Calculated properties

We ran DFT (PBEsol) on orthorhombic Cd2TiSe2S2 [Fmm2] and found that its static dielectric constant ε_0 is 13.2.
When rhombohedral Mg5ZnS3Se3 [R3] is calculated with DFT (r2SCAN), the static dielectric constant ε_0 is 7.0.